Calculated properties

compound  space group  system  functional  Pd solution energy E$_{sol}$ [eV]  ΔH$_{sol}$(Pd) at saturation [eV]  relaxation volume of the Pd solute [Å3]
Co$_6$Ge$_2$Si  Amm2, No. 38  Pd at infinite dilution  r2SCAN  -0.26  0.42  5.6